At the r2SCAN with HSE06 band edges + a hydrogenic model with r2SCAN's band mass level, the Al interstitial (Al_i) in cubic In2O3 (remark: a lower state may be missing; an unsure finite-size correction; the host's gap may be too narrow) shows a (3+/2+) CTL above the VBM of 2.38 eV and a (3+/2+) CTL below the CBM of 0.23 eV.